When Ni₅FeCo₄ [No. 123] is calculated with MEAM (force field) (remark: without LO-TO splitting), the highest optical phonon frequency at Γ is 298 cm^-1.
We ran r²SCAN on Y₂Al₃Si₂ [No. 12] and found that its mean density of states in a window of roughly ±0.2 eV centred on EF is 0.280 states/eV per atom, its Voigt–Reuss–Hill shear modulus is 71.45 GPa, its aggregate Young's modulus Y (VRH) is 170.1 GPa, its Poisson's ratio νH in the Hill approximation is 0.190, its longitudinal wave speed cL in a polycrystal is 6.898 km s⁻¹ and its transverse elastic wave velocity in the polycrystal is 4.267 km s⁻¹.
When B₆As₅Sb [No. 8] (under biaxial strain of -1% in the (001) plane) is calculated with HSE, the computed bandgap energy is 1.4 eV.
When scandium orthoniobate [No. 65] (ε_[100] = -1.6%, uniaxial) is calculated with SevenNet-l3i5 (machine-learned potential), the strain-induced change in total energy is 3.878 meV/atom and the uniaxial stress σ (positive in tension) is -6.390 GPa.